Simulation summary

GGA-PBEsol run on ScAlO3 (R32), R32 order with 75% unlike pairs finished: computed Eg = 4.4 eV
revPBE+D3(BJ) run on Bi3Sb3Se4Te5 (Cm) (remark: doubtful: the gap is so narrow that the bands may be crossed or inverted) finished: computed Eg = 0.1 eV